calcium thiosilicate (Ca2SiS4) [Pnma]
functional: DFT (r2SCAN)
rigidity modulus: 21 GPa
E-modulus: 54 GPa

MgZn3Pt2O8 [Cmm2]
functional: DFT (r2SCAN)
rigidity modulus: 61 GPa
E-modulus: 163 GPa